DFT results

## clean W(110), surface W atom (bonded to 10 W, and to O of the adsorbate; 0.1 Å above the adsorbate-free surface's top heavy atom) beside intact adsorbed H2O, surface concentration Γ = 0.88 nm⁻²
r²SCAN ΔSCF on r²SCAN+rVV10 geometries results
remark: its lab check passed, but had no case like this
W 4f7/2 core-level binding energy (CLBE, Fermi-level reference, aligned to one measured peak): 31.40 eV
W 4f7/2 core-level shift with respect to the substrate line: 0.01 eV
ΔBE_initial(W 4f7/2) vs. substrate peak: 0.16 eV
final-state (screening) contribution to the W 4f7/2 binding energy shift from the substrate line: -0.15 eV